Crystal	Symmetry	Case	Method	Remark	Result
diamond (carbon)	-	complex formed by substitutional Mg and the vacancy ($\mathrm{Mg_{C}}$–$\mathrm{V_{C}}$), charge -3, spin 1/2, about Ci symmetry, nucleus: C with 4 C at 1.53 to 1.55 Å, 3.86 Å from the atom with the most spin, mean of 2 alike	PBEsol on HSE06 geometries	not a gapped ground state in this method	isotropic ¹³C hyperfine coupling a 6.17 MHz; axial ¹³C hyperfine coupling b (A∥ = a + 2b) 1.24 MHz; net spin on the atom (in its Voronoi cell) 0.009 electrons
3C-SiC	F-43m	Co on Si's site, 3C polytype, charge -2, spin 3/2, about Td symmetry, nucleus: C with 4 Si at 1.87 to 1.90 Å, 4.77 Å from the atom with the most spin, mean of 12 alike	r²SCAN on HSE06 geometries	in a test radical the isotropic part was over 25% off the all-electron value	isotropic ¹³C hyperfine coupling a 4.63 MHz; axial ¹³C hyperfine coupling b (A∥ = a + 2b) 0.43 MHz